First-principles data

- a-Al₂O₃ (7.2 OH/nm²), surface O atom (bonded to H and Al, and to Hf of the adsorbate; 0.5 Å below the adsorbate-free surface's top heavy atom) beside reacted Hf(NEtMe)4 (turned into C12H33HfN4 (with H from the slab, on O)), adsorption density 0.45 nm⁻²: r2SCAN+rVV10 (remark: one small patch, and a learned potential made the glass; the surface is metastable, as it has a lower form; other products may be lower) oxygen–hydrogen bond length 0.97 Å, oxygen–aluminum bond length 1.92 Å, O–Hf bond length to the adsorbate 2.18 Å
- α-cristobalite SiO₂ (101) with silanol number αOH = 4.9 nm⁻² (single silanols), O atom (in C8H21HfO4; bonded to H, C and Hf; donating an H bond to O) of reacted Hf(OEt)4 (turned into C8H21HfO4 (with H from the slab, on O)), adsorption density 0.61 nm⁻²: r2SCAN+rVV10 (remark: other products may be lower) oxygen–hydrogen bond length 0.97 Å, oxygen–carbon bond length 1.45 Å, oxygen–hafnium bond length 2.27 Å, donated H-bond length (H···O) 2.01 Å, Δz above the uppermost heavy atom of the adsorbate-free surface 1.0 Å
- amorphous HfO2 with 6.7 OH per nm², surface O atom (bonded to H and Hf, and to Hf of the adsorbate; donating an H bond to O; level with the adsorbate-free surface's top heavy atom) beside intact adsorbed Hf(NMe2)4, coverage 0.84 per nm²: r2SCAN+rVV10 (remark: one small patch, and a learned potential made the glass; at best metastable, as a reacted form is lower; a bond of the surface opens) oxygen–hydrogen bond length 1.00 Å, oxygen–hafnium bond length 2.08 Å, O–Hf bond length to the adsorbate 2.14 Å, donated H-bond length (H···O) 1.58 Å